wurtzite ZnS with Mg on 25% of the cation sites, stress-free, one quasi-random Zn36Mg12S48 cell; r²SCAN+rVV10; effective CN of Zn: 4.0; average bond distance of Zn to its bonded neighbors: 2.334 Å; effective CN of Mg: 4.0; average bond distance of Mg to its bonded neighbors: 2.424 Å; effective CN of S: 4.0; average bond distance of S to its bonded neighbors: 2.353 Å
vacancy-compensated Hf-doped zinc-blende Zn0.67Mg0.33O (Hf on 4.17% and vacancies on 4.17% of cation sites), stress-free, one quasi-random Zn28Mg16Hf2O48 cell; r²SCAN+rVV10; effective CN of Zn: 3.9; average bond distance of Zn to its bonded neighbors: 1.968 Å; effective CN of Mg: 3.9; average bond distance of Mg to its bonded neighbors: 1.955 Å; effective CN of Hf: 4.4; average bond distance of Hf to its bonded neighbors: 2.017 Å
rock salt ZnO with Li on 8.33% of the cation sites and Sc on 8.33% of the cation sites, stress-free, one quasi-random Zn40Li4Sc4O48 cell; r²SCAN+rVV10; effective CN of Zn: 5.9; average bond distance of Zn to its bonded neighbors: 2.125 Å; effective CN of Sc: 5.9; average bond distance of Sc to its bonded neighbors: 2.104 Å; effective CN of Li: 5.8; average bond distance of Li to its bonded neighbors: 2.169 Å
halite-structured ZnO with a cation-site Na occupancy of 8.33% and compensating oxygen vacancies making up 4.17% of the O sublattice, stress-free, one quasi-random Zn44Na4O46 cell; r²SCAN+rVV10; effective CN of Zn: 5.6; average bond distance of Zn to its bonded neighbors: 2.110 Å; effective CN of Na: 6.0; average bond distance of Na to its bonded neighbors: 2.285 Å; effective CN of O: 5.8; average bond distance of O to its bonded neighbors: 2.119 Å
wurtzite ZnS alloyed with Ca at 41.7% of the cation sites, stress-free, one quasi-random Zn28Ca20S48 cell; r²SCAN+rVV10; effective CN of Zn: 3.8; average bond distance of Zn to its bonded neighbors: 2.351 Å; effective CN of Ca: 4.5; average bond distance of Ca to its bonded neighbors: 2.722 Å; effective CN of S: 3.5; average bond distance of S to its bonded neighbors: 2.438 Å
vacancy-compensated In-doped zinc-blende Zn0.67Mg0.33O (In on 4.17% and vacancies on 2.08% of cation sites), stress-free, one quasi-random Zn29Mg16In2O48 cell; r²SCAN+rVV10; effective CN of Zn: 4.0; average bond distance of Zn to its bonded neighbors: 1.971 Å; effective CN of Mg: 4.0; average bond distance of Mg to its bonded neighbors: 1.957 Å; effective CN of In: 4.0; average bond distance of In to its bonded neighbors: 2.057 Å
wurtzite ZnO alloyed with Mn at 4.17% of the cation sites, stress-free, one quasi-random Zn46Mn2O48 cell; r²SCAN+rVV10; effective CN of Zn: 4.0; average bond distance of Zn to its bonded neighbors: 1.967 Å; effective CN of Mn: 4.0; average bond distance of Mn to its bonded neighbors: 2.030 Å; effective CN of O: 4.0; average bond distance of O to its bonded neighbors: 1.969 Å
zinc blende ZnO with Y on 4.17% of the cation sites and compensating vacancies on 2.08% of the cation sites, stress-free, one quasi-random Zn45Y2O48 cell; r²SCAN+rVV10; effective CN of Zn: 4.0; average bond distance of Zn to its bonded neighbors: 1.966 Å; effective CN of Y: 4.4; average bond distance of Y to its bonded neighbors: 2.207 Å; effective CN of O: 3.9; average bond distance of O to its bonded neighbors: 1.971 Å
ZnO in the flat-layer P6_3/mmc-type hexagonal structure (planarity imposed), 8.33% of cation sites occupied by Be, clamped to the wurtzite phase's (0001) plane at +2% biaxial strain, one quasi-random Zn44Be4O48 cell; r²SCAN+rVV10; effective CN of Zn: 3.6; average bond distance of Zn to its bonded neighbors: 1.932 Å; effective CN of Be: 3.0; average bond distance of Be to its bonded neighbors: 1.575 Å; effective CN of O: 3.1; average bond distance of O to its bonded neighbors: 1.858 Å
perovskite SrHfO3 with 1 Zn for Hf and 2 Nb for Hf in 8 formula units, lowest arrangement found, stress-free, space group P-1; r²SCAN+rVV10 (remark: not checked against measurements); effective coordination number (ECN) of zinc: 5.9; maximum displacement of zinc atoms from their ideal sites: 0.00 Å; average length of the bonds to niobium: 1.986 Å; length of the shortest bond to any niobium atom: 1.940 Å; effective coordination number (ECN) of niobium: 5.9; maximum displacement of niobium atoms from their ideal sites: 0.00 Å
rock salt Zn0.67Mg0.33O with Se on 4.17% of the anion sites, stress-free, one quasi-random Zn32Mg16O46Se2 cell; r²SCAN+rVV10; effective CN of Zn: 5.6; average bond distance of Zn to its bonded neighbors: 2.138 Å; effective CN of Mg: 6.0; average bond distance of Mg to its bonded neighbors: 2.115 Å; effective CN of O: 5.8; average bond distance of O to its bonded neighbors: 2.124 Å
vacancy-compensated Sc-doped zinc-blende Zn0.67Mg0.33O (Sc on 4.17% and vacancies on 2.08% of cation sites), stress-free, one quasi-random Zn29Mg16Sc2O48 cell; r²SCAN+rVV10; effective CN of Zn: 4.0; average bond distance of Zn to its bonded neighbors: 1.970 Å; effective CN of Mg: 4.0; average bond distance of Mg to its bonded neighbors: 1.958 Å; effective CN of Sc: 3.9; average bond distance of Sc to its bonded neighbors: 1.982 Å